| Formula | Case | Theory | Remark | Isotropic ⁶⁹Ga hyperfine coupling a [MHz] | Axial ⁶⁹Ga hyperfine coupling b (A∥ = a + 2b) [MHz] |
|---|---|---|---|---|---|
| β-gallium(III) oxide | Sn(Ga)-V(Ga) pair, charge 0, spin 1, on the Ga site with 4 O at a mean 1.84 Å and the Ga site with 4 O at a mean 1.84 Å, about C2h symmetry, nucleus: Ga with 6 O at 1.92 to 2.08 Å, 1.98 Å from the atom with the most spin, mean of 4 alike | HSE06 | the isotropic part lacks core polarization | -41.8 | -0.28 |
| α-gallium(III) nitride | Mn(Ga)-O(N) pair, charge +1, spin 2, about Cs symmetry, nucleus: Ga with 4 N at 1.93 to 1.95 Å, 3.23 Å from the atom with the most spin, mean of 2 alike | HSE06 | the isotropic part lacks core polarization | 15.4 | 1.12 |